Calculated properties

Within r2SCAN+U, NpO6U2 (space group P-3m1, no. 164) is found to have a local magnetic moment on U of 1.70 μB and a local magnetic moment on Np of 2.72 μB.